{"formula": "gaseous ZrCl4(thf)⁺", "case": "doublet, cation of: tetrachloro(tetrahydrofuran)zirconium", "xc": "ωB97X-D3(BJ)", "largest Cl-Zr-O angle [degrees]": 148}